Calculated properties

ScNiGa2 (space group Cmcm, No. 63)
functional: PBEsol+DMFT
maximum dynamically screened moment of a d shell in the paramagnetic state: 0.026 Bohr magnetons
instantaneous d-shell moment (maximum over sites): 0.998 Bohr magnetons
quasiparticle mass enhancement: 1.067

TiMoB4 (space group P6/mmm, No. 191), carbon-on-boron substitution, substituted fraction x = 1/16
functional: r2SCAN meta-GGA
length of lattice vector a: 3.022 Å
unit-cell parameter c: 6.483 Å
mean dopant–neighbour distance over the 3 closest atoms: 1.696 Å
relative change in volume per atom: -0.436 %

MnFeSi (space group P-62m), Al substituting for Fe, 11.1% Al
functional: HSE06 hybrid DFT
average DOS within approximately ±0.4 eV of the Fermi level: 0.273 states/eV per atom
spin polarization around the Fermi energy: -37.29 %
net spin magnetisation per cell: 44.07 Bohr magnetons
maximum local spin moment: 3.516 Bohr magnetons

NbW3(110) slab (space group Fm-3m, No. 225), d_slab = 6.7 Å
functional: DFT (PBEsol)
work function: 4.83 eV

YSc3Al4O12 (space group Pm, No. 6)
functional: DFT-LDA
remark: doubtful: it includes the strain energy of another functional's geometry
ScAlO3–YAlO3 mixing energy (Pnma endmembers as reference): 12.54 meV per atom

LaAuCuGa2(110) slab (space group P4/nmm, No. 129), d_slab = 4.3 Å
functional: SOGGA
average DOS within approximately ±0.2 eV of the Fermi level: 0.797 states/eV per atom

AgZnBi (space group C2/m, No. 12), antimony-on-zinc substitution, substituted fraction x = 1/8
functional: AM05
average DOS within approximately ±0.4 eV of the Fermi level: 0.300 states/eV per atom

4H-SiC (space group P63mc), Nb substituting for Si (site 1 of 2), 1 in 16
functional: DFT-LDA
remark: doubtful: it includes the strain energy of another functional's geometry
substitution energy E_sub: 3.41 eV